{"formula": "amorphous InGaZnO_x (In/Ga/Zn molar ratio 2/1/3)", "case": "Zn atom (bonded to 4 O; 3.66 Å from the defect) at an O vacancy holding one H (charge -1; as H on metal; the missing O was bonded to 1 In and 2 Zn; nearest metals Zn at 1.9 Å, Zn at 2.2 Å, In at 2.4 Å, In at 2.8 Å and Zn at 3.1 Å)", "xc": "DFT (r2SCAN)", "remark": "such values missed their lab check; a learned potential made the glass; it may ionize in a larger cell; metals trap two of the electrons, and in HSE06 such forms are almost never as stable as charge +1", "quadrupole coupling C_Q of ⁶⁷Zn [MHz]": 28.2, "field-gradient asymmetry η": 0.53}
{"formula": "Mn substituting for Al at the metastable Σ5 (310)[001] symmetric tilt grain boundary in θ-CuAl2", "case": "areal solute density 1/0.91 nm⁻²", "xc": "DFT (PBEsol)", "remark": "not checked against measurements", "segregation energy from a substitutional site in bulk CuAl2 (negative if bound) (most stable site) [eV]": -0.53}
{"formula": "aqueous Ge-Si oxidation by CH3CO3H (SiGe cluster model: Ge(SiH3)(OH)2-SiH3)", "case": "reactants plus 3 explicit H2O, etchant conc. 1 M, multistep oxidative route", "xc": "r²SCAN-D4/SMD//B3LYP-D4", "remark": "this method missed its lab check; the change with temperature is unreliable; ωB97M-V's barriers for Ge and SiGe are far above those from measured etch rates", "log10 of the Eyring rate per bond in s⁻¹ (80 °C, 1 mol/L of etchant)": 1.2}
{"formula": "regular Si-O bond near the interface of monoclinic HfO2(001) on amorphous SiO2", "case": "0.6 Å into the amorphous SiO2 from interface 1, total charge 0, reaction: Si-O + H2 → Si-H + H-O", "xc": "HSE06 + transition-state theory with a kT/h prefactor", "remark": "one path at one site in one model; the bonds that change differ from those named; may include a change elsewhere in the stack; more than one step, with one saddle converged; not checked against measurements", "log10 of the zero-point-corrected forward rate per second (at 125 °C)": -18.9, "log10 of the zero-point-corrected forward rate per second (at 400 °C)": -5.7, "log10 of the zero-point-corrected reverse rate per second (at 125 °C)": -2.8, "log10 of the zero-point-corrected reverse rate per second (at 400 °C)": 3.9}
{"formula": "the gas-phase dissociative ionization e⁻ + SiF2(OiPr) → SiF2 + OiPr⁺ (rearranged) + 2 e⁻", "xc": "PBE0-D3(BJ)//ωB97X-D3(BJ)", "remark": "not checked against measurements", "thermochemical threshold energy at 0 K [eV]": 8.58}
{"formula": "blue gold (AuIn2)", "case": "at the r2SCAN equilibrium geometry", "xc": "hybrid DFT (HSE06)", "mean Fermi velocity [×10⁵ m/s]": 14.2}
{"formula": "the gas-phase dissociative electron attachment e⁻ + NbO2Br → NbOBr⁻ + O", "xc": "CCSD(T)//ωB97X-D3(BJ)", "remark": "not checked against measurements; some of this molecule's thresholds have a large triples correction", "thermochemical threshold energy at 0 K [eV]": 5.09}
{"formula": "gas-phase ion-pair formation e⁻ + GaMe3(OMe2) → GaMe3⁻ + Me2O⁺ + e⁻", "xc": "PBE0-D3(BJ)//ωB97X-D3(BJ)", "remark": "not checked against measurements", "thermochemical threshold energy at 0 K [eV]": 10.19}